First-principles data

| Crystal | Symmetry | System | Method | E_g (paramagnetic, DMFT optics) [eV] | DMFT reflectance at 633 nm [%] | Optical absorption coefficient α at λ = 633 nm (DMFT) [per μm] | Photon energy at which an insulator's DMFT absorption coefficient reaches 5 μm⁻¹ [eV] | Solar absorptance α_s of the 200 nm insulating film (DMFT) [%] |
|---|---|---|---|---|---|---|---|---|
| orthorhombic barium manganese oxide (BaMn2O4) | Pbcm | double counting: following, bands: pbesol, kelvin: 600, wavelength: 633 | PBEsol+DMFT at 600 K with no U on the anions | 1.7 | 18 | 2.8 | 2.4 | 30 |
| 6H-WFe2Ba3O9 | - | double counting: following, bands: pbesol, kelvin: 600, wavelength: 633 | PBEsol+DMFT at 600 K with no U on the anions | 1.9 | 17 | 0.8 | 3.6 | 11 |